4H-SiC, substitutional N on the C site adjacent to a Si-on-C antisite defect (NC–SiC), 4H polytype, charge 0, spin 1/2, on the hexagonal site of C and the quasi-cubic site of C, about Cs symmetry, nucleus: Si with 2 C at 1.87 Å, 1 N at 1.91 Å and 1 Si at 2.17 Å, with the most spin; r²SCAN on HSE06 geometries (remark: this charge is never the stable one); net spin within the atom's Voronoi cell 0.183 electrons
monoclinic HfO2, substitutional Ba on the Hf site (BaHf), charge -1, spin 1/2, about C1 symmetry, nucleus: Hf with 7 O at 2.02 to 2.32 Å, 2.12 Å from the atom with the most spin; DFT-HSE06 (remark: this charge is never the stable one); net spin within the atom's Voronoi cell 0.002 electrons; d-projected spin magnetization within the atom's PAW sphere 0.001 electrons